Calculated properties

* Al2MgO4 in Fd-3m, spinel, shear system (111)[1-10], other stress components relaxed: r2SCAN meta-GGA (remark: past the first instability in r2SCAN) bond distance r_Al–O (bond with the largest elongation, shear strain 28%) 2.104 Å, bond distance r_Al–O (bond with the largest elongation, shear strain 31.5%) 2.152 Å, bond distance r_Al–O (bond with the largest elongation, shear strain 35%) 2.214 Å, bond distance r_Al–O (bond with the largest elongation, shear strain 38.5%) 2.296 Å, bond distance r_Al–O (bond with the largest elongation, shear strain 42%) 2.406 Å, bond distance r_Al–O (bond with the largest elongation, shear strain 43.8%) 2.465 Å